DFT results

r²SCAN run on Ni₅RuAl₆ in Cmmm, #65 finished: average Bader charge of Ni = -1.71 e, average Bader charge of Ru = -3.00 e, average Bader charge of Al = 1.92 e
r²SCAN+rVV10 run on C₈H₂₁NO₃Se in P1̄, #2 finished: minimum hydrogen–oxygen bond distance d_min = 1.01 Å, minimum carbon–hydrogen bond distance d_min = 1.09 Å, minimum carbon–nitrogen bond distance d_min = 1.51 Å, minimum oxygen–selenium bond distance d_min = 1.65 Å
r²SCAN run on Rb₂RuTe₃O₁₂ in R3̄m, #166 finished: electron band mass = 4.90 mₑ
r²SCAN run on LaYRu₂Si₂ in P4mm, #99 finished: Ru-site Vzz = 5.13 ×10²¹ V/m², Ru quadrupolar asymmetry parameter ηQ = 0.47, magnitude of e²qQ/h at the Ru site = 57.1 MHz, highest nuclear quadrupole resonance frequency of ruthenium = 16.5 MHz
r²SCAN run on CaAg₂AlS₄ in I4̄2m, #121 finished: Ag 4d contribution to N(EF) in states per eV per Ag atom = 0.40, Ca 3d contribution to N(EF) in states per eV per Ca atom = 0.038, Al 3p contribution to N(EF) in states per eV per Al atom = 0.042, S 3p contribution to N(EF) in states per eV per S atom = 0.51
r²SCAN+rVV10 run on C₂₂H₁₅Cl₂O₆P in P1, #1 finished: minimum hydrogen–oxygen bond distance d_min = 1.01 Å, minimum carbon–hydrogen bond distance d_min = 1.08 Å, minimum carbon–oxygen bond distance d_min = 1.21 Å, minimum C–C interatomic distance = 1.38 Å, minimum phosphorus–oxygen bond distance d_min = 1.75 Å, minimum carbon–chlorine bond distance d_min = 1.77 Å
r²SCAN+U+rVV10 shifted to the HSE06 gap run on KFe₂Br₈ in C2/m, #12 finished: calculated optical absorption onset relative to Eg = 0.09 eV, direct optical absorption onset E_onset at 10 μm⁻¹ = 1.75 eV, ideal solar cell efficiency for a 0.5 μm thick absorber with direct absorption only = 30.1 %
r²SCAN+U+rVV10 run on Cs2PbCrBr6 in I4/mmm finished: Cr-site Vzz = 9.90 ×10²¹ V/m², Cr quadrupolar asymmetry parameter ηQ = 0.00, magnitude of e²qQ/h at the Cr site = 35.9 MHz, highest nuclear quadrupole resonance frequency of chromium = 18.0 MHz